ωB97X-D3(BJ) gives Sn(CH₃)₂(NH₂)₂ + NH₃ → Sn(CH₃)(NH₂)₃ + CH₄ (gas-phase protonolysis) a Sn-N distance (new bond in the first product) of 2.02 Å, a Sn-N Mayer bond order (new bond in the first product) of 0.97, a Hirshfeld charge on the Sn in the first product of 0.64 e, a H-C distance (new bond in the second product) of 1.10 Å and a H-C Mayer bond order (new bond in the second product) of 1.00.